Calculated properties

compound & space group & theory & result \\
\hline
Cs$_2$K$_3$CuAs$_2$ & P6$_3$/mmc & r²SCAN+rVV10 & mean Cs Bader volume 42.5 Å3; mean K Bader volume 24.8 Å3; mean Cu Bader volume 28.0 Å3; mean As Bader volume 48.7 Å3 \\
Ba2NiIr & R3m & r²SCAN+rVV10 & mean Ba Bader volume 42.6 Å3; mean Ni Bader volume 17.7 Å3; mean Ir Bader volume 27.9 Å3 \\
CaAg$_2$SiTe$_4$ & I$\bar{4}$2m & r²SCAN+rVV10 & mean Ag Bader volume 25.4 Å3; mean Ca Bader volume 17.6 Å3; mean Si Bader volume 15.8 Å3; mean Te Bader volume 43.6 Å3 \\
La$_6$Ru$_3$Au & P2$_1$/m & r2SCAN meta-GGA & mean La Bader volume 26.3 Å3; mean Ru Bader volume 31.5 Å3; mean Au Bader volume 36.2 Å3 \\